1. MnV3S8 (P63mc): DFT-r2SCAN Mn c-axis RMS displacement at 298 K 0.083 Å, r.m.s. amplitude of thermal vibration of Mn transverse to the c-axis at T = 298 K 0.085 Å, V c-axis RMS displacement at 298 K 0.094 Å, r.m.s. amplitude of thermal vibration of V transverse to the c-axis at T = 298 K 0.089 Å, S c-axis RMS displacement at 298 K 0.092 Å, r.m.s. amplitude of thermal vibration of S transverse to the c-axis at T = 298 K 0.087 Å
2. tetragonal Sr₄As₂O (No. 139): r²SCAN+rVV10 Sr c-axis RMS displacement at 298 K 0.118 Å, r.m.s. amplitude of thermal vibration of Sr transverse to the c-axis at T = 298 K 0.116 Å, As c-axis RMS displacement at 298 K 0.086 Å, r.m.s. amplitude of thermal vibration of As transverse to the c-axis at T = 298 K 0.112 Å, O c-axis RMS displacement at 298 K 0.285 Å, r.m.s. amplitude of thermal vibration of O transverse to the c-axis at T = 298 K 0.077 Å
3. monoclinic C₆H₁₀EuN₃O₁₁P₂ (No. 15): r²SCAN+rVV10 r.m.s. amplitude of vibration of phosphorus parallel to the a axis at 298 K 0.112 Å, rms displacement of P along the b axis at 298 K 0.116 Å, P c-axis RMS displacement at 298 K 0.099 Å, r.m.s. amplitude of vibration of oxygen parallel to the a axis at 298 K 0.150 Å, rms displacement of O along the b axis at 298 K 0.155 Å, O c-axis RMS displacement at 298 K 0.168 Å
4. tetragonal CuNiFeF₆ (No. 102): r²SCAN+U F c-axis RMS displacement at 298 K 0.103 Å, r.m.s. amplitude of thermal vibration of F transverse to the c-axis at T = 298 K 0.116 Å